Task: estimate the r²SCAN+rVV10 result for a single Ru adatom on α-cristobalite SiO2(101) with 4.9 Si-H per nm² (allowing chemical reaction with the surface) (remark: this method missed its lab check; it reacts with the surface, and a lower structure may well be missing).
Answer: energy released on adsorbing a free atom from vacuum (positive if exothermic) 2.13 eV

Q: What does LAK on r²SCAN geometries give for SiGe (F-43m) at a substitutional Sn doping level of 2.2×10²⁰ cm⁻³ (Ge-site dopant fraction x = 0.926%) (ordered alloy supercell, periodic charge-neutral doping, pristine r2SCAN lattice constants, SOC not included) (remark: not checked against measurements)?
A: The energy separation of the L valley from the lowest conduction band minimum in the undoped crystal is 0.451 eV and the doping-induced shift of the L valley relative to the conduction band edge is -0.002 eV.

Q: What does transition-state theory on HSE06-D3(BJ)//r²SCAN+rVV10 give for the reaction MoCl5 → MoCl4* + Cl* at a full inhibitor layer of aniline (bound by aniline + OH* → C6H6N* + H2O; 4.2 per nm²) on amorphous HfO2 with 6.7 OH per nm² (1.19 nm² cell, gas at 10 Pa) (remark: not checked against measurements; an unconfirmed saddle; one patch of a glass that a learned potential made; the adsorbed precursor is ionized, so this holds only at about one per cell; with estimated vibrations)?
A: The log10 of the surface reaction rate constant relative to the adsorbed state, k in s⁻¹, T = 400 °C is -0.6.

Q: What does r²SCAN+rVV10 give for the etch step (*Ge)3GeCl + MeOH(g) → (*Ge)3Ge(OCH3) + HCl(g) (MeOH replacing Cl) on Cl-Ge(111) surface with each top Ge atom singly terminated (in-plane cell area of 1.25 nm²) (remark: this method missed its lab check on barriers)?
A: The reaction barrier measured from the adsorbed initial state is 1.11 eV, the transition-state energy minus the sum of the isolated reactant energies is 0.89 eV, the transition-state energy relative to the adsorbed products is 0.66 eV and the maximum energy increase from any state to any later state along the reaction path, counting desorption is 1.11 eV.

Task: estimate the harmonic transition-state theory on rev-vdW-DF2 result for the elementary step CH2CCH* + * → CH2C* + CH* on Ru(0001) (remark: this method missed its lab check on barriers).
Answer: log10 k_fwd (s⁻¹) at 200 °C 4.8, log10 k_fwd (s⁻¹) at 300 °C 6.2, log10 k_fwd (s⁻¹) at 400 °C 7.2 and log10 of the backward rate constant in site⁻¹ s⁻¹ at 300 °C and unit coverages 1.7

Q: What does BEEF-vdW on rescaled rev-vdW-DF2 geometries give for a substitutional S impurity at a lattice site 4.4 Å beneath the (110) surface of Mo (remark: the same calculation in rev-vdW-DF2 missed its lab check on pure metals)?
A: The substitution energy ΔE_sub (S reservoir: H2S gas minus H2, Mo reservoir: solid Mo) is 1.30 eV.

Task: estimate the harmonic transition-state theory on r²SCAN+rVV10//rev-vdW-DF2 result for the reaction SiN(CH3)2* + H* → HN(CH3)2* + Si* on Si-terminated CoSi2(111) (remark: the same calculation in rev-vdW-DF2 missed its lab check on barriers).
Answer: log10(k_f/s⁻¹) at 200 °C, per site at unit coverages -0.4, log10(k_f/s⁻¹) at 300 °C, per site at unit coverages 2.1, log10(k_f/s⁻¹) at 400 °C, per site at unit coverages 3.8 and log10 of the backward rate constant in site⁻¹ s⁻¹ at 300 °C and unit coverages 6.2

Task: estimate the rev-vdW-DF2//r²SCAN+rVV10 result for AlCl3/Si(100)-p(2×2), clean surface with buckled dimers (molecular adsorbate, areal density 0.85 nm⁻²) (remark: the same calculation in r2SCAN+rVV10 missed its lab check).
Answer: energy of adsorption from half an isolated Al2Cl6 molecule -1.43 eV